Simulation summary

## NaMg4Pd5 (P4/mmm)
PBEsol results
bulk modulus: 82 GPa

## LTT La2NiO4
r²SCAN results
bulk modulus: 136 GPa

## MnIr8 (I4/mmm)
r²SCAN results
bulk modulus: 331 GPa

## KCrS2 (R-3m)
r²SCAN+rVV10 results
bulk modulus: 64 GPa